crystal	symmetry	case	theory	remark	result	lab value
arsenopyrite (FeAsS)	-	neutral arsenic-site vacancy (V_As), 36-site supercell	DFT (PBEsol)	-	mean outward displacement of first-shell atoms from the defect site 0.027 Å; maximum host-atom displacement 0.111 Å	-
Nb2WMo2	C2/m	(100) surface, 13.0 Å film	DFT-LDA	-	γ_surf 3.21 J/m^2	-
Nb₃Ir	Pm3̄n	-	r2SCAN meta-GGA	-	lattice constant a 5.148 Å	a = 5.131 Å (A15, 298 K)
ordered Ge₀.₆₂₅Si₀.₃₇₅	P3m1	antimony-on-germanium substitution (Sb_Ge) (site 4 of 5), sublattice concentration 1/20	r2SCAN meta-GGA	-	computed largest E_g near the Fermi energy 0.559 eV; computed HOMO-LUMO gap 0.000 eV	-
trigonal Ti₂C	R3̄m	-	PW91	-	density of states within about 0.2 eV of the Fermi energy 0.644 states/eV per atom; ⟨v_F⟩ 2.838 10⁵ m/s	-
Ti₂CN (112̄0)	R3̄m	9.1 Å thick	DFT (PBEsol)	doubtful: it includes the strain energy of another functional's geometry	γ_surf 3.47 J/m^2	-
Sc₂CSe	R3m	neutral scandium-site vacancy (V_Sc) (7-fold site), 28-site supercell	DFT (PBE)	-	maximum host-atom displacement 0.495 Å	-
W₂Mo (101̄0)	P3̄m1	7.7 Å thick	DFT (PBEsol)	-	E_vac − E_F 4.48 eV	-
Li₃Ga₂ (0001)	R3̄m	13.8 Å thick	DFT (PBE)	-	E_vac − E_F 4.23 eV	-
ZnAl₂O₄ spinel	Fd3̄m	neutral hydrogen in an interstitial position (Hᵢ), 28-site supercell	PBE0@PBE	-	computed HOMO-LUMO gap 2.839 eV; net magnetic moment of the simulation cell (spin only) 1 μB; maximum local spin moment 0.201 μB	-
ordered Mg₀.₅Cd₀.₅Te (110)	I4̄2d	6.9 Å thick	PET-OMAD-S+D3(BJ) (machine-learned potential)	-	γ_surf 0.52 J/m^2	-
MgO	Fm-3m	neutral O vacancy, 54-atom cell, Mg-rich	PW91	doubtful: it includes the strain energy of another functional's geometry	E_f 1.30 eV	-